1. In<sub>5</sub>Ga<sub>2</sub>P<sub>6</sub>As in Cm, No. 8: MACE-MPA-0 (machine-learned potential) polycrystalline shear modulus in the Voigt-Reuss-Hill approximation 30.45 GPa, Young's modulus (Voigt–Reuss–Hill average) 79.47 GPa, Poisson's ratio from the Hill-averaged bulk and shear moduli 0.305, H<sub>V</sub> (empirical estimate) 4.597 GPa
2. Ra<sub>2</sub>YMoO<sub>6</sub> in Fm-3m, No. 225, (110)-oriented surface, 6.0 Å thin film: DFT (PBEsol) γ<sub>surf</sub> 1.20 J/m²
3. CdSn5Te6 in C2/m, neutral Sn vacancy (site 2 of 3), 36-atom cell: hybrid DFT (HSE06) theoretical gap between the highest occupied and lowest unoccupied levels 0.000 eV
4. Y<sub>2</sub>Ni<sub>2</sub>Sn in Immm, No. 71, (010)-oriented surface, 11.1 Å thin film: hybrid DFT (HSE06) density of electronic states g(E) within roughly 0.2 eV on either side of the Fermi level 0.479 states/eV per atom
5. fluorite-type platinum dialuminide in Fm-3m, No. 225, Si<sub>Pt</sub>, sublattice concentration 1/8: hybrid DFT (HSE06) (remark: doubtful: it includes the strain energy of another functional's geometry) substitution energy 2.03 eV
6. ordered Mg<sub>0.5</sub>Zn<sub>0.5</sub>Te in I-42d, No. 122: hybrid DFT (HSE06) theoretical VBM–CBM gap 2.70 eV
7. SrAu<sub>2</sub>SnSe<sub>4</sub> in I222, No. 23, (010)-oriented surface, 11.8 Å thin film: SOGGA IP 5.34 eV
8. HfAlC<sub>2</sub> in P4/mmm, No. 123, (110)-oriented surface, 11.3 Å thin film: optB88-vdW (remark: doubtful: it includes the strain energy of another functional's geometry) γ<sub>surf</sub> 1.57 J/m²